Task: estimate the HSE06 ΔSCF on r2SCAN+rVV10 geometries result for a C atom (in C6H17HfN2O2; bonded to 3 H and N; one of 2 alike) of the adsorbed product of the step O-Hf(NEtMe)3* + H2O2 → O-Hf(NEtMe)2(OOH)* + HNEtMe (earlier: Hf(NEtMe)4 binds at O-H and loses NEtMe as HNEtMe) on α-cristobalite SiO2(101) with 4.9 single silanols per nm² (coverage 0.61 per nm²) (remark: not checked against measurements; the product may have lower forms).
Answer: C 1s core-electron binding energy (CEBE) relative to that of C with 3 H and one N as bonded neighbors in the free TEMAH molecule -0.12 eV

Task: estimate the r2SCAN ΔSCF on r2SCAN+rVV10 geometries result for a C atom (bonded to 3 H and N; one of 2 alike) of intact adsorbed SiMe3(NMe2) on hydroxylated (-111) surface of monoclinic HfO2 with 2.3 terminal and 2.3 bridging OH groups per nm² (surface concentration Γ = 0.76 nm⁻²) (remark: not checked against measurements).
Answer: C 1s core-level shift relative to C bonded to 3 H and one N in gas-phase SiMe3(NMe2) -0.68 eV, C 1s XPS binding energy shift due to initial-state effects, relative to C attached to 3 H and N in N-(trimethylsilyl)dimethylamine (TMSDMA) vapor 0.63 eV and final-state term of ΔE_B(C 1s) relative to C bonded to 3 H and N in gaseous (CH3)3SiN(CH3)2 -1.31 eV

Task: estimate the PBEsol ΔSCF on r2SCAN+rVV10 geometries result for a C atom (in C6H6N; bonded to H and 2 C, and to Mo of the surface; C-C 1.43 to 1.46 Å, C-surface Mo 2.25 Å; one of 2 alike) of the adsorbed product of the step aniline → NHPh* + H* (aniline dissociates at a bond to H) on bare Mo(110) (coverage 0.89 per nm²) (remark: not checked against measurements; the product may have lower forms).
Answer: work-function-corrected C 1s binding-energy shift (φ of the adsorbate-free surface added) relative to C bonded to H and 2 C in the free aniline molecule, with bonds of 1.39 and 1.40 Å to heavy atoms -1.16 eV

Q: What does PBEsol ΔSCF on r2SCAN+rVV10 geometries give for a C atom (bonded to H, 2 C and Ru, and to Ru of the surface) of intact adsorbed RuCp2 on Ru(0001), with a quarter layer of O in hcp hollows (2×2) (coverage 0.99 per nm²) (remark: not checked against measurements)?
A: The ΔBE(C 1s) vs. C bonded to H, 2 C and Ru in RuCp2(g) after adding Φ of the adsorbate-free surface is -0.30 eV.

Task: estimate the PBEsol ΔSCF on r2SCAN+rVV10 geometries result for a C atom (bonded to 3 H and C; one of 4 alike) of intact adsorbed Zr(NEtMe)4 on hydroxylated α-Al2O3(0001), with 15.3 bridging OH per nm² (coverage 0.73 per nm²) (remark: not checked against measurements).
Answer: core-level C 1s binding-energy shift (relative to C bonded to 3 H and C in gaseous Zr(NEtMe)4) -1.09 eV

Q: What does PBEsol ΔSCF on r2SCAN+rVV10 geometries give for a C atom (in C9H24HfN3; bonded to 2 H, N and C; one of 3 alike) of the adsorbed product of the step O-H* + Hf(NEtMe)4 → O-Hf(NEtMe)3* + HNEtMe on Si(100)(2×1) with 0.5 ML OH and 0.5 ML H paired on each dimer, with OH confined to one side of the row (surface concentration Γ = 0.85 nm⁻²) (remark: not checked against measurements; the product may have lower forms)?
A: The C 1s XPS peak shift in binding energy, referenced to C with bonds to 2 H, N and C in Hf(NEtMe)4 vapour is -0.82 eV.